DFT results

[r²SCAN] Ac2 N7 P3 (space group C2/c, no. 15): atomic volume = 13.1 Å³/atom
[HSE06] ZnSnAsP (space group R3m): calculated minimum direct band gap = 0.59 eV, calculated band gap with SOC = 0.55 eV, calculated min. direct gap (incl. SOC) = 0.55 eV
[r²SCAN] Cu1 Nb13 O33 (space group C2/m, no. 12): ρ = 4.47 g/cm^3
[r²SCAN] Ga1 Hf2 Si1 (space group P2₁/m, no. 11): C11 = 300 GPa, C12 = 69.8 GPa, C13 = 87.6 GPa, C22 = 262 GPa, C23 = 106 GPa, C33 = 223 GPa
[r²SCAN] Cu1 Ga2 Sc2 (space group P4/mbm, no. 127): hyperbolic window width = 0.00 eV, average interband contribution to Im(ε) in the 800–2500 nm range = 30
[r²SCAN] Al1 Nb2 Ta3 (space group Cmmm, no. 65): calculated band gap with SOC = 0.00 eV
[r²SCAN] Hf2 Rh1 Ti1 (space group P4/mmm, no. 123): net magnetization = 0.00 Bohr magnetons per atom
[r²SCAN+rVV10 shifted to the HSE06 gap] C₁₄H₄Br₁₀ (space group P1̄, no. 2): index of refraction at 20° to the a-axis for a wavelength of 589 nm = 1.67, refractive index at 589 nm in a direction 38° from the b axis = 2.14, 589 nm refractive index for polarization 7° off the c-axis = 2.21
[r²SCAN] Mn2 S4 Ti1 (space group Cm, no. 8): spin polarization P at the Fermi energy = 96 %
[r²SCAN] Al1 Y6 Zn5 (space group Cmmm, no. 65): imaginary part of the dielectric constant due to interband transitions at 0.5 eV = 12, imaginary part of the dielectric constant due to interband transitions at 0.75 eV = 7.8, imaginary part of the dielectric constant due to interband transitions at 1 eV = 10, imaginary part of the dielectric constant due to interband transitions at 1.25 eV = 19, imaginary part of the dielectric constant due to interband transitions at 1.5 eV = 22, imaginary part of the dielectric constant due to interband transitions at 2 eV = 20
[r²SCAN+U+rVV10] KYVCl6 (space group P-31c): formation energy = -2.21 eV per atom
[r²SCAN] MgPt4In3 (space group I4/mmm): imaginary part of the dielectric constant due to interband transitions at 0.5 eV = 28, imaginary part of the dielectric constant due to interband transitions at 0.75 eV = 17, imaginary part of the dielectric constant due to interband transitions at 1 eV = 18, imaginary part of the dielectric constant due to interband transitions at 1.25 eV = 17, imaginary part of the dielectric constant due to interband transitions at 1.5 eV = 13, imaginary part of the dielectric constant due to interband transitions at 2 eV = 9.6